Simulation summary

HSE06 predicts that BaAuGa2Al (I-4m2) has a mean density of states in a window of roughly ±0.2 eV centred on E$_F$ of 0.352 states/eV per atom.
vdW-DF-C09 predicts that ordered ZrS$_{1.5}$Te$_{0.5}$ (P3m1, No. 156) has a mean density of states in a window of roughly ±0.2 eV centred on E$_F$ of 0.255 states/eV per atom.
AM05 gives Cu$_2$SiSe$_3$ (Imm2, No. 44) a mean density of states in a window of roughly ±0.2 eV centred on E$_F$ of 0.101 states/eV per atom.
optB88-vdW predicts that LaYCuGe (Amm2, No. 38) has a mean density of states in a window of roughly ±0.2 eV centred on E$_F$ of 0.938 states/eV per atom and an average band velocity magnitude at E$_F$ of 2.463 10⁵ m/s.